First-principles data

| crystal | system | functional | remark | energy of the uncleaved crystal above the bulk monoclinic phase (space group P21/c) [meV per cation] |
|---|---|---|---|---|
| a free-standing (112) film of 8 cation layers cut from tetragonal (P42/nmc) Hf0.5Zr0.5O2 | indexed on a 3.6 × 3.6 × 5.2 Å cell, Hf and Zr in alternate planes, with 1 NH3 taken up on each face per 37 Å² cell | r2SCAN on r2SCAN+rVV10 geometries | not checked against measurements | 114.1 |